Computed values

Ni2GeSb [#187] was studied in GGA-PBEsol, where its formation energy from the elements equals -0.30 eV/atom. Within MACE-MPA-0 (machine-learned potential), Ca3NiAl3Si2 (calcium nickel aluminum silicide) [#189] is found to have a formation energy from the elements of -0.46 eV/atom.